First-principles data

Within LDA, ordered Cd0.5Zn0.5S [P3m1, no. 156] (+2% equibiaxial strain in (0001), other strain components zero) is found to have an electron effective mass m* of 0.14 m_e.